{"compound": "SrMgPt₂Zn", "space_group": "I4̄m2", "system": "(100) surface plane, 4.2-Å-thick slab", "method": "r2SCAN", "density of states within about 0.2 eV of the Fermi level [states/eV per atom]": 0.262}